DFT results

Within HSE06, HfPdAgAl (110) (F-43m, cubic) (6.8 Å thick) is found to have a work function of 4.26 eV. A neutral O vacancy (site 1 of 2) in Nb3WO6 (P1) (30-atom cell, from the pure elements) was studied in HSE06 (remark: doubtful: it includes the strain energy of another functional's geometry), where its defect formation energy equals 3.99 eV. Within HSE06, ZnAlAsS (R3m, rhombohedral) is found to have a theoretical band gap of 2.21 eV. Ba3Ga2Si4 (001) (C2/m, monoclinic) (8.8 Å thick) was studied in SOGGA, where its density of states within about 0.2 eV of the Fermi level equals 0.305 states/eV per atom. Within r²SCAN, Ca2Cu2Si (C2/c, monoclinic) is found to have an energy of formation of -0.33 eV per atom. dicobalt silicide (110) (Pnma, orthorhombic) (5.8 Å thick) was studied in r²SCAN, where its mean distance to the nearest neighbour equals 2.279 Å, its distance between the film's outermost nuclei equals 5.452 Å and its shortest distance between two atoms equals 2.237 Å. KTlS (100) (P2_1/m, monoclinic) (5.6 Å thick) was studied in r²SCAN, where its ionization potential equals 3.59 eV. Ge6TeSe3S2 (P1, triclinic) was studied in GGA-PBEsol, where its theoretical band gap equals 0.18 eV. Hf2CuGa (Fm-3m, cubic) was studied in GGA-PBEsol, where its bulk modulus equals 138 GPa. nickel monoboride (110) (I4_1/amd, tetragonal) (5.2 Å thick) was studied in HSE06, where its theoretical band gap equals 0.00 eV. When bulk NiB (Cmcm) is measured, the band gap is 0 eV (metallic, no gap). Within GGA-PBEsol, a substitutional Ni impurity at the Cu site (Ni_Cu) in Co3CuAl4 (P2/m, monoclinic) (1 out of 4) is found to have a substitution energy of -0.53 eV. Within r²SCAN+SOC, LaHfRh2 (110) (P4/mmm, tetragonal) (4.6 Å thick) is found to have a work function of 3.24 eV. Within LDA, AgMnTiS4 (Imma, orthorhombic) is found to have a density of states within about 0.4 eV of the Fermi level of 0.548 states/eV per atom and a largest spin moment on one atom of 2.794 μB. A substitutional Ge impurity at the Ga site (Ge_Ga) in Ga3VO7 (R3m, rhombohedral) (1 out of 9) was studied in r²SCAN, where its net spin moment of the cell equals 1 μB. Within HSE06, neutral N in an interstitial position (N_i) in CaNiRuGe2 (I-4m2, tetragonal) (25-atom cell, chemical potentials of the pure elements) (remark: doubtful: it includes the strain energy of another functional's geometry) is found to have a defect formation energy of 0.75 eV. A neutral Se vacancy (V_Se) (5-fold site) in Co9Se8 (I4/mmm, tetragonal) (simulation box of 34 atoms) was studied in r²SCAN, where its density of states within about 0.4 eV of the Fermi level equals 0.507 states/eV per atom, its spin polarisation near the Fermi level equals -1.87 %, its net spin moment of the cell equals 11.31 μB and its largest spin moment on one atom equals 1.505 μB. Neutral Mo on the S site (Mo_S) (site 5 of 8) in TaWMo2S8 (Pm, monoclinic) (simulation box of 24 atoms) was studied in SOGGA11, where its density of states within about 0.4 eV of the Fermi level equals 0.292 states/eV per atom. orthorhombic tungsten hemicarbide was studied in HSE06, where its density of states within about 0.4 eV of the Fermi level equals 0.382 states/eV per atom. Within r²SCAN, ordered MoSi1.5Ge0.5 (010) (Amm2, orthorhombic) (9.1 Å thick) is found to have a surface energy of 2.13 J/m². A neutral Sb vacancy (V_Sb) (site 3 of 3) in ordered CoAs0.25Sb0.75 (Pmm2, orthorhombic) (simulation box of 32 atoms) was studied in GGA-PBEsol, where its mean outward shift of the defect site's first shell of neighbours equals 0.174 Å and its largest shift of a host atom equals 0.292 Å. Within r²SCAN, NiPd2Zn3 (P4/mmm, tetragonal) is found to have a theoretical band gap of 0.00 eV. Within HSE06, the (110) surface of HfTi4MoN6 (C2/m) (8.6 Å film) is found to have a work function of 2.91 eV. Neutral Cu in an interstitial position (Cu_i) in SrAs2S4 (P1, triclinic) (35-atom cell, chemical potentials of the pure elements) was studied in r²SCAN+D4+SOC (remark: doubtful: it includes the strain energy of another functional's geometry), where its defect formation energy equals 0.41 eV. Ca2AlGeAs (010) (P2_1/m, monoclinic) (16.9 Å thick) was studied in HSE06, where its surface energy equals 0.85 J/m². A film, in (110) orientation, of Ba3Pd2Ge4 (~8 Å thick, indexed on the ordered crystal's axes, outermost Pd replaced by Zn) was studied in GGA-PBEsol, where its mean distance to the nearest neighbour equals 2.706 Å, its height between the outermost atoms equals 6.593 Å and its distance from a replaced site to the nearest atom of the rest of the film equals 2.410 Å. Within GGA-PBEsol, NbV4Mn5 (110) (P4/mmm, tetragonal) (8.1 Å thick) (remark: doubtful) is found to have a density of states within about 0.2 eV of the Fermi level of 0.844 states/eV per atom, a spin polarisation near the Fermi level of -9.69 % and a largest spin moment on one atom of 1.356 μB. Within GGA-PBEsol, Ba2Pb2HfZr3O12 (P-4m2) is found to have a volume of 14.4 Å³ per atom. Cu2GeSe2Te (100) (Imm2, orthorhombic) (6.1 Å thick) was studied in r²SCAN, where its surface energy equals 0.37 J/m². Within GGA-PBEsol, CoAl3 (0001) (P6_3/mmc, hexagonal) (3.7 Å thick) is found to have a theoretical band gap of 0.00 eV. Al3B2N4P (Imm2, orthorhombic) was studied in HSE06, where its theoretical band gap equals 0.00 eV. The neutral Si self-interstitial (Si_i) in BaUSi2O8 (Cmcm, orthorhombic) (simulation box of 24 atoms) was studied in PBEsol+SOC (remark: doubtful: the moment doesn't fit the electron count, so bands are partly filled on this k-mesh), where its net spin moment of the cell equals 0.949 μB, its largest spin moment on one atom equals 0.499 μB and its largest orbital moment on one atom, in size equals 0.597 μB. Within HSE06, CaIn2Ga2 (I4/mmm, tetragonal) (remark: doubtful: it includes the strain energy of another functional's geometry) is found to have an energy of formation of -0.30 eV per atom.